First-principles data

compound; symmetry; system; method; remark; result
4H-SiC; P63mc; Sc on Si's site next to vanadium (V, which isn't a vacancy) on Si's site, in its lowest form at each charge; DFT-HSE06; not checked against measurements; "defect relaxation volume for q = 0 11.3 Å³; dE_f/dε for biaxial strain in the (001) plane, tension positive, q = 0 -370 meV/%; rate of change of the formation energy with uniaxial-stress tensile strain along [100], q = 0, lowest value over orientations -151 meV/%; strain derivative of the defect formation energy for uniaxial stress along [100] (tensile strain positive), charge state 0, maximum over defect orientations -136 meV/%"
clean Pt(111); -; ordered monolayer of the alcohol C10H5F17O (R-OH → RO* + ½ H2, R = 1H,1H,2H,2H-perfluorodecyl), coverage 3.75 molecules nm⁻², 1 per surface cell; rev-vdW-DF2; "this kind of calculation missed its lab check; such changes were mostly too negative"; work-function modification Δϕ due to the coating 0.24 eV